RPBE on r2SCAN geometries gives substitutional Sb on the W site in amorphous W4N (mean over sites) (remark: not checked against measurements; a learned potential made the glass; only 2 sites gave a value; sites were chosen for an easy hop of the host's atom) a binding energy to a neighbouring W vacancy (positive if they attract) of 0.92 eV, a barrier to hop into a neighbouring W vacancy of 0.41 eV and an activation energy of the vacancy hop relative to W's own (barrier difference less binding) of -1.39 eV.
RPBE at r2SCAN's lattice gives S on C's site in 4H-SiC (space group P63mc) (4H polytype, charge 0, Cs symmetry, atom: the defect's S, with 4 Si as neighbours) a single-atom (Einstein) wavenumber (stiffest axis, with all other atoms held) of 400 cm-1.
HSE06//r2SCAN+rVV10 predicts that the removal of one surface atom as SiBr4(g) on silicon (111) surface, initially bare with a (2×2) adatom and rest-atom structure, with 2.6 × 10¹⁴ Br atoms/cm² adsorbed (1.53 nm² cell) (remark: not checked against measurements; an upper bound) has a removal energy (at the easiest site found, with any ligands taken from the surface) of 4.91 eV.
DD-PBE0 on HSE06 geometries gives the C–Zn complex (CO–ZnAl) in sapphire (alumina) (charge +2, spin 1/2, about C1 symmetry, nucleus: Zn with 3 O at 1.85 to 2.13 Å and 1 C at 2.11 Å, part of the defect, 2.11 Å from the atom with the most spin) a quadrupole coupling eQVzz/h of ⁶⁷Zn of -29.7 MHz and a net spin on the atom (in its Voronoi cell) of 0.046 electrons.
r²SCAN gives polar orthorhombic (Pca21) HfO2 with Gd on 12.5% of the cation sites and compensating vacancies on 3.12% of the O sites ((111) film at 0% biaxial strain, one quasi-random Hf28Gd4O62 cell, uniform polarization reversal with oxygen crossing the cation planes, through Pbcm) (remark: not checked against measurements) a switching barrier of 189.7 meV per formula unit, an energy of the reversed state relative to the start, with the dopants left in place of 26.8 meV per formula unit and a spontaneous polarization (half the charge switched along c) of 70.0 μC/cm².
GGA-PBEsol predicts that the band of the symmetric Si-O stretch of OH bonded to Si (mixed with the bend of OH bonded to Si; one mode per cell) on amorphous SiO2 with 2.1 OSiMe3 and 2.1 OH per nm² (1.5 nm² cell) (remark: such values missed their lab check in r2SCAN+rVV10; one small patch, and a learned potential made the glass) has a harmonic wavenumber of 934 cm-1.
RPBE-D3//r2SCAN+rVV10 predicts that EtOH adsorbed on a free monolayer of MoSe2 (coverage 0.66 per nm², intact) (remark: not checked against measurements) has an adsorption energy (negative if bound) of -0.30 eV.
r²SCAN gives substitutional Cu on the Ru site at the RuAl(110)/Ti(0001) coincidence interface (one solute atom per 1.26 nm², matched at 10:18 surface cells, rotated by 5.3°, Ti strained by -2.2% and -4.2%) (remark: not checked against measurements; an idealized interface, with no sites tried inside the Ti; the conductor would break within itself first) a free-surface segregation energy from a substitutional site in bulk RuAl (negative if bound) (solute on the RuAl fracture surface) of -0.53 eV.